We ran HSE06 on r2SCAN geometries on an O atom (bonded to 1 In, 1 Ga and 1 Zn; 2.91 Å from the defect) at an O vacancy holding one H (charge -1; as H on metal; the missing O was bonded to 2 In and 1 Ga; nearest metals Ga at 1.6 Å, In at 2.1 Å, In at 2.7 Å, Ga at 3.5 Å and Ga at 3.6 Å) in a-InGaZnO₄ (cooling rate 270 K/ps) (remark: such values missed their lab check; a learned potential made the glass; it may ionize in a larger cell; metals trap two of the electrons, and in HSE06 such forms are almost never as stable as charge +1) and found that its C_Q (e²qQ/h) of ¹⁷O is 5.17 MHz.